[MS0] ScRhInAl4 (P4/mmm, tetragonal): density of states within about 0.2 eV of the Fermi level = 0.278 states/eV per atom
[optB86b-vdW] BaIrPb (P4/nmm, tetragonal): density of states within about 0.2 eV of the Fermi level = 0.774 states/eV per atom
[vdW-DF2] Ir2PtNi (P4/mmm): density of states within about 0.2 eV of the Fermi level = 1.271 states/eV per atom, mean Fermi velocity = 3.649 10⁵ m/s
[rMS-RPBEl] ZrWCoSi2 (I-4m2, tetragonal), -1.5% biaxial strain in the (001) plane: density of states within about 0.2 eV of the Fermi level = 0.646 states/eV per atom, spin polarisation near the Fermi level = -11.61 %, largest spin moment on one atom = 1.288 μB
[WC] LaCd2SiN (Cmcm): density of states within about 0.2 eV of the Fermi level = 0.229 states/eV per atom
[LAK] rock-salt YSe (Fm-3m), +1.6% uniaxial strain along [001], other dimensions held: density of states within about 0.2 eV of the Fermi level = 0.522 states/eV per atom, mean Fermi velocity = 8.065 10⁵ m/s, energy relative to the unstrained cell = 3.114 meV/atom, uniaxial stress, positive in tension = 2.699 GPa
[LDA] Ru2CoPt4Ti (P4/mmm) (remark: not the ground state): density of states within about 0.2 eV of the Fermi level = 1.218 states/eV per atom, spin polarisation near the Fermi level = -20.33 %, largest spin moment on one atom = 1.665 μB
[r2SCAN-L] Zr3NbTi2Ge4 (Amm2), +1.6% biaxial strain in the (100) plane, other dimensions held: density of states within about 0.2 eV of the Fermi level = 0.817 states/eV per atom
[PBEsol] Cu2HgPbSe2Te2 (C2, monoclinic), -1% uniaxial strain along [001]: density of states within about 0.2 eV of the Fermi level = 0.269 states/eV per atom, energy relative to the unstrained cell = 0.248 meV/atom, uniaxial stress, positive in tension = -0.269 GPa
[MS-B86bl] Cr6PdGa (Pm-3): density of states within about 0.2 eV of the Fermi level = 0.888 states/eV per atom
[PBEsol] Pd4Co5 (I4/mmm, tetragonal): density of states within about 0.2 eV of the Fermi level = 0.937 states/eV per atom, spin polarisation near the Fermi level = -70.53 %, largest spin moment on one atom = 1.845 μB
[r2SCAN-L] Ti5Ru3 (P4/mmm, tetragonal): density of states within about 0.2 eV of the Fermi level = 0.728 states/eV per atom
[r²SCAN] La2Zn5Al3 (P-4m2, tetragonal), at 4.5 GPa (remark: doubtful): density of states within about 0.2 eV of the Fermi level = 0.360 states/eV per atom
[PBEsol] Y5PAs4 (Immm), +2.4% biaxial strain in the (001) plane, other dimensions held: density of states within about 0.2 eV of the Fermi level = 0.114 states/eV per atom, energy relative to the unstrained cell = 15.48 meV/atom, mean in-plane stress, positive in tension = 4.380 GPa
[PBEsol+SOC] Cu4MnTe4 (I-42m, tetragonal): density of states within about 0.2 eV of the Fermi level = 0.448 states/eV per atom, largest spin moment on one atom = 3.629 μB, largest orbital moment on one atom, in size = 0.051 μB
[HSEsol] D022 TiAl3: density of states within about 0.2 eV of the Fermi level = 0.286 states/eV per atom, mean Fermi velocity = 7.081 10⁵ m/s